{"formula": "Si(100)-2×1 saturated with coadsorbed OH and H (one pair per dimer, all OH on one side of the row)", "case": "reaction O-H* + O-Zr(C5H5)(NMe2)2* → (O)2Zr(C5H5)(NMe2)* + HNMe2 (later ligand exchange; following O-H* + ZrCp(NMe2)3 → O-Zr(C5H5)(NMe2)2* + HNMe2; the grafted Zr is bonded to one O of the surface), simulation cell of area 1.18 nm²", "xc": "r²SCAN+rVV10", "H-N distance at the transition state (a bond that the reaction forms) [Å]": 1.08, "Zr-O distance at the transition state (a bond that the reaction forms) [Å]": 3.04, "O-H distance at the transition state (a bond that the reaction breaks) [Å]": 1.50, "Zr-N distance at the transition state (a bond that the reaction breaks) [Å]": 2.31}
{"formula": "(0001) surface of β-Si3N4 covered with NH2 (6.0 nm⁻²) and NH (6.0 nm⁻²)", "case": "reaction N-GaEt2* + NH3 + NH3 → N-GaEt(NH2)* + C2H6 + NH3 (co-reactant's ligand exchange; following N-H* + GaEt3 → N-GaEt2* + C2H6; the grafted Ga is bonded to one N and one NH2 of the surface), simulation cell of area 1.50 nm²", "xc": "r²SCAN+rVV10", "H-N distance at the transition state (a bond that the reaction forms) [Å]": 1.02, "H-C distance at the transition state (a bond that the reaction forms) [Å]": 1.40, "Ga-N distance at the transition state (a bond that the reaction forms) [Å]": 1.89, "N-H distance at the transition state (a bond that the reaction breaks, shorter of two) [Å]": 1.35, "N-H distance at the transition state (a bond that the reaction breaks, longer of two) [Å]": 2.24, "Ga-C distance at the transition state (a bond that the reaction breaks) [Å]": 2.23}